Within r2SCAN+rVV10, an F atom (in F4W; bonded to W, and to Al of the surface) of reacted WF6 (split into F4W (on Al and O) and 2 × F (on Al)) on clean α-Al₂O₃(0001) slab (coverage 0.73 per nm²) (remark: other products may be lower) is found to have a bond length F-W of 2.16 Å, a bond length F-Al (to the surface) of 1.74 Å and a height above the adsorbate-free surface's top heavy atom of 1.9 Å.
An F atom (bonded to W, and to Hf of the surface; one of 3 alike) of intact adsorbed WF6 on monoclinic HfO₂(1̄11) hydroxylated to 2.3 bridged and 2.3 terminal OH groups/nm² (coverage 0.76 per nm²) was studied in r2SCAN+rVV10, where its bond length F-W equals 2.15 Å, its bond length F-Hf (to the surface) equals 2.14 Å and its height above the adsorbate-free surface's top heavy atom equals -0.2 Å.
An F atom (bonded to 2 W of the surface) of reacted SF6 (split into FS (on W) and 5 × F (on W)) on clean W(110) (coverage 0.88 per nm²) was studied in r2SCAN+rVV10 (remark: other products may be lower), where its bond length F-W (to the surface) equals 2.11 Å and its height above the adsorbate-free surface's top heavy atom equals 1.6 Å.
Within r2SCAN+rVV10, an F atom (in F4W; bonded to W, and to Mo of the surface; one of 3 alike) of the adsorbed product of the step WF5* → WF4* + F* (earlier: WF6 dissociates at its bond to F) on clean Mo(110) (coverage 0.89 per nm²) (remark: the product may have lower forms) is found to have a bond length F-W of 1.96 Å, a bond length F-Mo (to the surface) of 2.29 Å and a height above the adsorbate-free surface's top heavy atom of 2.3 Å.
Within r2SCAN+rVV10, an F atom (in F5H5HfN3W; bonded to W) of the adsorbed product of the step Hf-N-H* + WF6 → Hf-N-WF5* + HF (earlier: HfCl4 binds at N-H and loses Cl as HCl, then NH3 replaces the grafted group's Cl with NH2, releasing HCl (three times)) on (0001) face of beta-Si₃N₄ bearing 6.0 NH₂ and 6.0 NH species per square nanometre (coverage 0.67 per nm²) (remark: the product may have lower forms) is found to have a bond length F-W of 1.93 Å and a height above the adsorbate-free surface's top heavy atom of 4.1 Å.